Calculated properties

According to GGA-PBEsol, the (010) facet of orthorhombic Fe5PtPdNi3 (Amm2, orthorhombic) (thickness t = 3.6 Å) has a mean distance to the nearest neighbour of 2.404 Å, a distance between the film's outermost nuclei of 2.918 Å and a shortest distance between two atoms of 2.322 Å.

According to r²SCAN, the (010) facet of orthorhombic CaNbBi2O8 (Cmmm, orthorhombic) (thickness t = 3.6 Å) has a mean distance to the nearest neighbour of 2.068 Å, a distance between the film's outermost nuclei of 2.718 Å and a shortest distance between two atoms of 1.921 Å.

According to r²SCAN, the (11-20) facet of rhombohedral silver(I) chloride (R3m, rhombohedral) (thickness t = 6.3 Å) has a mean distance to the nearest neighbour of 2.511 Å, a distance between the film's outermost nuclei of 4.678 Å and a shortest distance between two atoms of 2.471 Å.

According to r²SCAN, the (100) facet of tetragonal RhAg2Zn5 (I4/mmm, tetragonal) (thickness t = 9.8 Å) has a mean distance to the nearest neighbour of 2.609 Å, a distance between the film's outermost nuclei of 8.097 Å and a shortest distance between two atoms of 2.490 Å.

At the r²SCAN level, the (10-10) surface of Ca3Sn (P63/mmc) (12.3 Å film) shows a mean distance to the nearest neighbour of 3.444 Å, a distance between the film's outermost nuclei of 10.56 Å and a shortest distance between two atoms of 3.373 Å.

At the GGA-PBEsol level, a (110) surface slab of ZrAu2 (roughly 10 Å in thickness, outermost Au sites occupied by Pd) shows a mean distance to the nearest neighbour of 2.723 Å, a height between the outermost atoms of 7.444 Å and a distance from a replaced site to the nearest atom of the rest of the film of 2.642 Å.

According to r²SCAN, the (111) facet of cubic Sc6Sn2N (Fm-3m, cubic) (thickness t = 20.5 Å) has a mean distance to the nearest neighbour of 2.413 Å, a distance between the film's outermost nuclei of 18.19 Å and a shortest distance between two atoms of 2.190 Å.

According to GGA-PBEsol, a (001) surface slab of Nb8Pd (roughly 14 Å in thickness, a {110} face of the cubic parent, outermost niobium substituted with zirconium) has a mean distance to the nearest neighbour of 2.786 Å, a height between the outermost atoms of 11.60 Å and a distance from a replaced site to the nearest atom of the rest of the film of 2.819 Å.

According to r²SCAN, the (100) facet of monoclinic Zr5Ru (C2/m, monoclinic) (thickness t = 15.4 Å) has a mean distance to the nearest neighbour of 2.843 Å, a distance between the film's outermost nuclei of 13.53 Å and a shortest distance between two atoms of 2.691 Å.

According to r²SCAN, the (10-11) surface of Ti7Co6 (R-3m) (4.2 Å film) (remark: doubtful) has a mean distance to the nearest neighbour of 2.427 Å, a distance between the film's outermost nuclei of 3.578 Å and a shortest distance between two atoms of 2.353 Å.

According to HSE, the (11-20) facet of hexagonal ScInS2 (P63/mmc, hexagonal) (thickness t = 5.5 Å) has a mean distance to the nearest neighbour of 2.577 Å, a distance between the film's outermost nuclei of 5.133 Å and a shortest distance between two atoms of 2.437 Å.

According to r²SCAN, the (11-20) facet of hexagonal SrZn2 (P6/mmm, hexagonal) (thickness t = 11.1 Å) has a mean distance to the nearest neighbour of 2.791 Å, a distance between the film's outermost nuclei of 8.925 Å and a shortest distance between two atoms of 2.491 Å.

According to HSE, the (001) facet of monoclinic AuAlS2 (C2/c, monoclinic) (thickness t = 14.6 Å) has a mean distance to the nearest neighbour of 2.314 Å, a distance between the film's outermost nuclei of 13.35 Å and a shortest distance between two atoms of 2.270 Å.

According to HSE, the (100) surface of Ag2GeS2Se (Cmc21) (11.8 Å film) has a mean distance to the nearest neighbour of 2.323 Å, a distance between the film's outermost nuclei of 9.824 Å and a shortest distance between two atoms of 2.186 Å.

At the r²SCAN level, the (100) surface of Sc5Co (C2/m) (15.2 Å film) shows a mean distance to the nearest neighbour of 2.751 Å, a distance between the film's outermost nuclei of 13.41 Å and a shortest distance between two atoms of 2.580 Å.

At the r²SCAN level, the (010) facet of monoclinic Ta2W4Mo (Cm, monoclinic) (thickness t = 11.2 Å) shows a mean distance to the nearest neighbour of 2.701 Å, a distance between the film's outermost nuclei of 9.082 Å and a shortest distance between two atoms of 2.656 Å.